Simulation summary

Within HSE06+D3, orthorhombic ZnGeN2 [Pna21] is found to have an E_f of -0.34 eV per atom.